ZrVCo$_4$Si$_4$ in #12 was studied in PET-OMat-S (machine-learned potential), where its E$_{form}$ equals -0.6 eV/atom.
Within DFT-PBE, Sn3GeSi2N8 in Pm (+0.5% biaxial strain in the (100) plane) is found to have a strain energy of 0.372 meV/atom and a half-trace of the in-plane stress tensor (compression negative) of 0.980 GPa.